DFT results

When an O vacancy (charge +1; the missing O was bonded to 2 In and 1 Ga; nearest metals In at 1.1 Å, In at 2.4 Å, Ga at 2.9 Å, Ga at 3.3 Å and Zn at 3.7 Å) in a-InGaZnO$_4$ (cooling rate 270 K/ps) is calculated with LAK on r2SCAN geometries (remark: not checked against measurements; a learned potential made the glass; the structure isn't a minimum in HSE06; this form is never the stable one in HSE06), the second-moment width √M$_2$ of the full In, Ga and H ESR hyperfine envelope is 328.7 mT, the standard deviation σ of the entire In, Ga and H hyperfine pattern in ESR after removing the nucleus with the largest contribution is 110.3 mT and the spin participation ratio (as a fraction of a cell of about 170 atoms) is 0.049.
We ran HSE06 on r2SCAN geometries on an O vacancy holding one H (charge 0; as H on metal; the missing O was bonded to 3 Ga; nearest metals Ga at 1.6 Å, Ga at 1.8 Å, Ga at 2.0 Å, Ga at 3.5 Å and Ga at 3.5 Å) in gallium zinc oxide (amorphous, 5 Ga per 1 Zn) (remark: not checked against measurements; a learned potential made the glass; the structure isn't a minimum in HSE06; this form is never the stable one in HSE06) and found that its second-moment width √M$_2$ of the full In, Ga and H ESR hyperfine envelope is 62.6 mT, its standard deviation σ of the entire In, Ga and H hyperfine pattern in ESR after removing the nucleus with the largest contribution is 19.3 mT and its spin participation ratio (as a fraction of a cell of about 170 atoms) is 0.040.
When an O vacancy (charge +1; the missing O was bonded to 1 Ga and 3 Zn; nearest metals Ga at 1.8 Å, Zn at 1.9 Å, Zn at 2.1 Å, Zn at 2.6 Å and Ga at 3.1 Å) in In-Ga-Zn oxide (amorphous, 1:3:6 metal atomic ratio) is calculated with HSE06 on r2SCAN geometries (remark: not checked against measurements; a learned potential made the glass; this form is never the stable one in HSE06), the second-moment width √M$_2$ of the full In, Ga and H ESR hyperfine envelope is 26.7 mT, the standard deviation σ of the entire In, Ga and H hyperfine pattern in ESR after removing the nucleus with the largest contribution is 10.8 mT and the spin participation ratio (as a fraction of a cell of about 150 atoms) is 0.060.